Computed values

La<sub>3</sub>O [P6<sub>3</sub>22] was studied in DFT (PBEsol) (remark: without LO-TO splitting), where its top optical phonon equals 279 cm-1.

Ba6MoW3O18 [R3] was studied in DFT (r2SCAN), where its mean electron mass equals 5.16 m_e.

Within SevenNet-l3i5 (machine-learned potential), PbIrF6 [R-3] (remark: doubtful: it relaxed to a cell whose proportions differ from the given one's by over 8%) is found to have a bulk modulus of 13 GPa.

Within HSE06+BSE, CsCaSbCl<sub>6</sub> [P312] is found to have a binding energy of the lowest direct exciton of 1.218 eV, an energy of the lowest bright exciton of 3.242 eV, an onset of strong absorption (10 per μm) of 3.099 eV, a reflectance at 589 nm of 10.71 % and a refractive index at 589 nm of 1.973.